- InGaZnO4 in a low-density amorphous state at 5.53 g/cm³, Ga atom (bonded to 5 O; 3.67 Å from the defect) at an O vacancy holding one H (charge -1; as H on metal; the missing O was bonded to 1 Ga and 3 Zn; nearest metals Zn at 2.0 Å, Ga at 2.2 Å, Zn at 2.5 Å, Zn at 2.5 Å and Zn at 2.7 Å): HSE06 on r2SCAN geometries (remark: such values missed their lab check; a learned potential made the glass; it may ionize in a larger cell; metals trap two of the electrons, and in HSE06 such forms are almost never as stable as charge +1) C_Q(⁷¹Ga) -9.1 MHz